Compound, Space group, Case, Theory, Remark, Result
Mo1 Re1 S8 W2, "Pmm2, No. 25", -0.75% biaxial strain in the (010) plane, GFN1-xTB (tight binding), doubtful: it relaxed to a cell whose proportions differ from the given one's by over 8%, density of states within about 0.4 eV of the Fermi energy 0.219 states/eV per atom; strain energy 1.270 meV atom⁻¹; mean in-plane normal stress in the tension-positive convention -1.446 GPa
C2 Mo3 Si1, "P63/mmc, No. 194", -, DFT (PBEsol), -, density of states within about 0.4 eV of the Fermi energy 0.669 states/eV per atom; isotropic shear modulus μ (Hill approximation) 123.4 GPa; Young's modulus (Voigt–Reuss–Hill average) 320.8 GPa; elastic constant C11 400.2 GPa; elastic constant C12 190.1 GPa; elastic constant C13 206.0 GPa
Lu2CoAl8, P4/mmm, at 12 GPa, r2SCAN meta-GGA, -, density of states within about 0.4 eV of the Fermi energy 0.270 states/eV per atom
Ca2Mn2O5, Pbam, -, r2SCAN meta-GGA, not the ground state, density of states within about 0.4 eV of the Fermi energy 0.047 states/eV per atom; spin polarisation in the vicinity of the Fermi level 99.99 %
B7 N6 Sb1, "I-4m2, No. 119", -, GFN1-xTB (tight binding), -, density of states within about 0.4 eV of the Fermi energy 0.089 states/eV per atom
Ni1 P1 Ti4, "P4/mcc, No. 124", "+1.5% biaxial strain in the (100) plane, other dimensions held", DFT (PBEsol), -, density of states within about 0.4 eV of the Fermi energy 1.069 states/eV per atom; strain energy 6.531 meV atom⁻¹
Al10 Co1 Ta1, "R-3, No. 148", -2.4% biaxial strain in the (0001) plane, WC, -, density of states within about 0.4 eV of the Fermi energy 0.355 states/eV per atom
Cu3 O12 Ti4, "Im-3, No. 204", on the lattice of Cu3Sn4O12, DFT (PBEsol), -, density of states within about 0.4 eV of the Fermi energy 0.350 states/eV per atom
Cu8SbAs3, Amm2, +0.5% biaxial strain in the (010) plane, r2SCAN meta-GGA, -, density of states within about 0.4 eV of the Fermi energy 0.304 states/eV per atom; strain energy 0.369 meV atom⁻¹; mean in-plane normal stress in the tension-positive convention 0.854 GPa
Hf1 Si8 Ti2 Zr1, "Amm2, No. 38", -, r2SCAN meta-GGA, -, density of states within about 0.4 eV of the Fermi energy 0.243 states/eV per atom
Al2 Ba1 Si2, "Pnma, No. 62", -, DFT (PBE), -, density of states within about 0.4 eV of the Fermi energy 0.132 states/eV per atom
Nb2 O8 Ta1 W1, "Cmm2, No. 35", -, DFT (PBE), -, density of states within about 0.4 eV of the Fermi energy 0.405 states/eV per atom
BaSr2Ge3O9, P4/mmm, +4.5% biaxial strain in the (110) plane, r2SCAN meta-GGA, -, density of states within about 0.4 eV of the Fermi energy 0.179 states/eV per atom; strain energy 52.26 meV atom⁻¹; mean in-plane normal stress in the tension-positive convention 15.29 GPa
B5 In3 Sb8, "P3m1, No. 156", -, r²SCAN+rVV10, -, density of states within about 0.4 eV of the Fermi energy 0.358 states/eV per atom
Ga1 Pt1 Re2, "Pmmm, No. 47", on the lattice of Mn2PtGa, DFT-LDA, -, density of states within about 0.4 eV of the Fermi energy 0.873 states/eV per atom
ordered Ta0.375Nb0.625N, "Imm2, No. 44", "+2.4% uniaxial strain along [001], other dimensions held", DFT (PBE), -, density of states within about 0.4 eV of the Fermi energy 0.205 states/eV per atom; strain energy 10.73 meV atom⁻¹; axial stress under uniaxial loading (tensile positive) 13.30 GPa